Simulation summary

r²SCAN+D3(BJ) gives TiPt$_{4}$S$_{3}$Se$_{7}$ (P3m1, #156) an energy of formation of -0.6 eV per atom.
PET-OMat-S+D3(BJ) (machine-learned potential) gives LaSc$_{6}$InN$_{8}$ (C2/m, #12) (remark: without LO-TO splitting) a top optical phonon of 624 cm⁻¹.
DFT (PBEsol) gives MgHg$_{5}$S$_{2}$Te$_{4}$ (P3m1, #156) (+2.4% biaxial strain in the (0001) plane, other dimensions held) an energy relative to the unstrained cell of 10.29 meV/atom and a mean in-plane stress, positive in tension of 2.170 GPa.
DFT-LDA gives ordered InTe$_{0.5}$Se$_{0.5}$ (P$\bar{3}$m1, #164) (remark: doubtful: the gap is so narrow that the bands may be crossed or inverted) a calculated band gap of 0.1 eV.
vdW-DF2 gives InAl3N2As2 (Cmm2) (remark: doubtful: it includes the strain energy of another functional's geometry) an energy of formation of -0.6 eV per atom.
CAM-B3LYP gives CaO8P2Ti (No. 12) (+1.2% (100) biaxial strain) a calculated smallest direct gap of 7.259 eV and a median energy of the optical transitions of 15.55 eV.
r2SCAN meta-GGA gives Fe$_{2}$Ti$_{3}$O$_{8}$ (C2/m, #12) a net moment of 0.6 μB per atom.
SCAN+rVV10 gives MgScIr4 (F-43m) an energy of formation of -0.6 eV per atom.
rev-vdW-DF2 gives Sn$_{2}$As$_{2}$Te$_{5}$ (P$\bar{3}$m1, #164) (-0.5% biaxial strain in the (0001) plane) a calculated band gap of 0.2 eV.
r2SCAN meta-GGA predicts that B$_{4}$P$_{3}$Bi (I$\bar{4}$2m, #121) has a mean electron mass of 0.22 electron masses.
PET-MAD-S 1.6 (machine-learned potential) gives Fr$_{3}$Cs$_{2}$AgSbP (R3m, #160) a volume of 44 Å³ per atom.
r2SCAN meta-GGA gives Ca$_{2}$Fe$_{2}$Pb$_{2}$C (C2/m, #12) (-1.5% biaxial strain in the (001) plane) a lattice constant a of 11.20 Å, a lattice constant b of 4.158 Å, a lattice constant c of 7.460 Å, a density of 7.318 g/cm³, a mean distance to the nearest neighbour of 2.254 Å and a shortest distance from C to its first shell of neighbours of 1.743 Å.